formula & case & theory & Wiberg bond order from Cd to the ligand's carbonyl O & lowest Wiberg bond order from Cd to water & highest Wiberg bond order from Cd to water \\
\hline
aqueous [Cd(C$_5$H$_7$O$_2$)(H$_2$O)$_5$]⁺ ion & pentagonal bipyramidal, singlet, ligand bound by 2 carbonyl O; ligand, in any protonation state: acetylacetonate & ωB97M-V/SMD//B3LYP-D4 with no outer waters & 0.11 & 0.07 & 0.10 \\